Simulation summary

Formula; System; Method; Remark; Highest stable charge [e]; Lowest stable charge [e]
cubic ceric oxide; Li on the Ce site; r²SCAN with HSE06 band edges; a further charge may be stable; 1; -3